formula & functional & remark & result \\
\hline
single gold adatom at an A-type step, with its square microfacet, on Mg(0001) & transition-state theory on PBEsol with r2SCAN+rVV10's prefactor & the same calculation in r2SCAN+rVV10 missed its lab check on barriers; the adatom is metastable, as it's lower once it enters or rearranges the surface; only a scale, as the barrier is under 3 kT & k$_{terrace}$ per path for hopping (T = 25 °C) 2.5e+11 s⁻¹; k$_{terrace}$ per path for hopping (T = 100 °C) 3.2e+11 s⁻¹; k$_{terrace}$ per path for hopping (T = 250 °C) 4.2e+11 s⁻¹; k$_{terrace}$ per path for hopping (T = 400 °C) 4.9e+11 s⁻¹ \\
a single Mo adatom at a B step (with a triangular microfacet) of Ir(111) & transition-state theory on r2SCAN+rVV10 & this method missed its lab check on barriers; the adatom is metastable, as it's lower once it enters or rearranges the surface & k$_{terrace}$ per path for hopping (T = 25 °C) 550 s⁻¹ \\
isolated Bi adatom at the B-type step (triangular microfacet) on Ti(0001) & transition-state theory on RPBE with PBEsol's prefactor & the same calculation in r2SCAN+rVV10 missed its lab check on barriers; only a scale, as the barrier is under 3 kT & k$_{terrace}$ per path for hopping (T = 25 °C) 4.3e+11 s⁻¹; k$_{terrace}$ per path for hopping (T = 100 °C) 5e+11 s⁻¹; k$_{terrace}$ per path for hopping (T = 250 °C) 6.1e+11 s⁻¹; k$_{terrace}$ per path for hopping (T = 400 °C) 6.8e+11 s⁻¹ \\
single cobalt adatom at an A-type step, with its square microfacet, on Ag(111) & transition-state theory on PBEsol with r2SCAN+rVV10's prefactor & the same calculation in r2SCAN+rVV10 missed its lab check on barriers; only a scale, as the barrier is under 3 kT & k$_{terrace}$ per path for hopping (T = 25 °C) 1e+11 s⁻¹; k$_{terrace}$ per path for hopping (T = 100 °C) 1.9e+11 s⁻¹; k$_{terrace}$ per path for hopping (T = 250 °C) 3.8e+11 s⁻¹; k$_{terrace}$ per path for hopping (T = 400 °C) 5.6e+11 s⁻¹ \\
a single Pd adatom at an A step (with a square microfacet) of Cu(111) & transition-state theory on RPBE with r2SCAN+rVV10's prefactor & the same calculation in r2SCAN+rVV10 missed its lab check on barriers; only a scale, as the barrier is under 3 kT & k$_{terrace}$ per path for hopping (T = 25 °C) 2.5e+11 s⁻¹; k$_{terrace}$ per path for hopping (T = 100 °C) 3.8e+11 s⁻¹; k$_{terrace}$ per path for hopping (T = 250 °C) 5.9e+11 s⁻¹; k$_{terrace}$ per path for hopping (T = 400 °C) 7.6e+11 s⁻¹ \\
single antimony adatom at an A-type step, with its square microfacet, on Au(111) & transition-state theory on RPBE with r2SCAN+rVV10's prefactor & the same calculation in r2SCAN+rVV10 missed its lab check on barriers & k$_{terrace}$ per path for hopping (T = 25 °C) 2.1e+10 s⁻¹; k$_{terrace}$ per path for hopping (T = 100 °C) 5.5e+10 s⁻¹ \\
single bismuth adatom at an A-type step, with its square microfacet, on Ni(111) & transition-state theory on r2SCAN+rVV10 with RPBE's prefactor & this method missed its lab check on barriers & k$_{terrace}$ per path for hopping (T = 25 °C) 8.5e+09 s⁻¹; k$_{terrace}$ per path for hopping (T = 100 °C) 2.2e+10 s⁻¹ \\
stepped V(110) surface with a single Mn adatom at a close-packed step & transition-state theory on PBEsol & the same calculation in r2SCAN+rVV10 missed its lab check on barriers; functionals disagree on its spin; only a scale, as the barrier is under 3 kT & k$_{terrace}$ per path for hopping (T = 400 °C) 1.2e+11 s⁻¹ \\